At the GGA-PBE level, LuVN2F2 [P-4m2] (in the LuTaN2F2 lattice) shows a mean distance between the vanadium site and the 4 closest atoms of 1.982 Å. According to GGA-PBE, HfVSi8C10 [Cm] has a mean distance between the vanadium site and the 4 closest atoms of 1.991 Å.